The (111) surface of Heusler Co2FeGe (Fm-3m) (ending in half a plane of Fe over Co) was studied in r2SCAN, where its magnetic moment within the atomic spheres of the uppermost Fe atoms equals 3.09 Bohr magnetons and its magnetic moment within the atomic spheres of the uppermost Co atoms equals 1.62 Bohr magnetons.
Within r2SCAN+rVV10, the (101) surface of monoclinic HfS3 (P21/m) (S termination above S and HfS, from the bulk band edges) is found to have a VBM depth below vacuum of 6.0 eV.
Substitutional Li on the Zn site neighboring substitutional Li on the Zn site in monoclinic InGaZnO4 (P2/m) (an ordered alloy) was studied in HSE06 (remark: the host may rearrange around Li_Zn–Li_Zn(+1); a lower state of Li_Zn–Li_Zn(+1) may be missing; shallow levels aren't counted), where its highest thermodynamically stable charge state equals 1 e.
Within r2SCAN+rVV10, the (010) surface of triclinic C22H24CuN4O4 (P-1) (H (out of C2H) termination above CH2, 2 C (out of C2H) and H) is found to have a half the trace of the surface stress tensor (tensile positive) of 0.0 N/m.
Within r2SCAN, the (110) surface of orthorhombic UPd2Ga (Pnma) (PdGa termination above UPd) is found to have a magnetic moment within the atomic spheres of the uppermost U atoms of 2.65 Bohr magnetons.
Within r2SCAN, the (20-3) surface of triclinic PtSi3P2 (P1) (0.5 Si (out of PtSi2P) termination above SiP, from the bulk band edges) is found to have a CBM depth below vacuum of 4.5 eV.
Within HSE06, the (101) surface of Ruddlesden-Popper Sr2TiO4 (I4/mmm) (ending in half a plane of O over Sr, from the bulk band edges) is found to have a CBM depth below vacuum of 1.7 eV.
Within HSE06, substitutional Fe on the Ta site in argyrodite-type Ag7TaS6 (Pc) is found to have an E(0/-) - E_VBM of 0.25 eV, an E_CBM - E(0/-) of 1.44 eV, an E(-/2-) - E_VBM of 0.72 eV and an E_CBM - E(-/2-) of 0.97 eV.
A random solid solution of In2V0.5Ti0.5O5 (Pnma) was studied in r2SCAN+U, where its mean absolute spin magnetic moment within V atomic spheres equals 0.74 Bohr magnetons.
An O interstitial in orthorhombic La2Zn2O5 (Pnma) was studied in HSE06 (remark: further charges may be stable), where its E(0/2-) - E_VBM equals 0.35 eV and its E_CBM - E(0/2-) equals 3.05 eV.
Substitutional Si on the N site in rock-salt YN (Fm-3m) was studied in r2SCAN with HSE06 band edges (remark: further charges may be stable), where its no. of unpaired e⁻ (charge +1) equals 2, its no. of unpaired e⁻ (charge 0) equals 1 and its no. of unpaired e⁻ (charge -1) equals 0.00.
Within r2SCAN+rVV10 with HSE06 band edges, N on S's site in Ge2S3 (Pnma) (site 4c at 0.27 0.25 0.71, in the growth that favours it most) (remark: further charges may be stable) is found to have a formation energy with the Fermi level at midgap of 2.22 eV.